First-principles data

crystal; method; remark; result
SrO₂ (001)/LiC (011); r2SCAN+rVV10 with HSE06 band edges; -; "valence band offset E_v(SrO₂) − E_v(LiC) 0.27 eV; conduction band offset E_c(SrO₂) − E_c(LiC) 0.33 eV"
MgGeP₂ (110) grown on CuAlSe₂ (110), lattice match 3; r2SCAN+rVV10; -; "work of separation 0.77 J/m²; distance between the closest film and substrate atoms 2.24 Å; interfacial dipole -0.21 eV"
YZn/diamond (001) interface; r2SCAN with HSE06 band edges; this method failed its lab check; "Φ_Bn 4.71 eV; Φ_Bp 0.58 eV"
P63/mmc AuSn(10-11) on P4/nmm NaMgAs(001); r2SCAN+rVV10 with HSE06 band edges; this method failed a lab check: a barrier's change between two metals on one substrate; "Φ_Bn 1.03 eV; Φ_Bp 0.72 eV"